gas-phase dissociative electron attachment e⁻ + PdCpH → PdCp⁻ (rearranged) + H
functional: ωB97M-V//ωB97X-D3(BJ)
remark: not checked against measurements
thermodynamic threshold energy at 0 K: 1.12 eV